Calculated properties

* Ba3O9Ru2Zn in P-3m1, No. 164, rhodium at the ruthenium position (RhRu), 1 in 4: r2SCAN a-axis lattice constant 5.681 angstrom, c lattice constant 6.968 angstrom, average bond length at the dopant site (6 nearest neighbors) 2.003 angstrom, ΔV_atom/V_atom 0.192 %